At the RPBE//rev-vdW-DF2 level, the reaction of adsorbed cyclo[C(CH₂)CCCCHCH] with adsorbed O to adsorbed cyclo[C(CH)CCCCHCH] and OH on Ru(101̄5) (remark: not checked against measurements) shows a ΔrE for separately adsorbed species of 0.55 eV.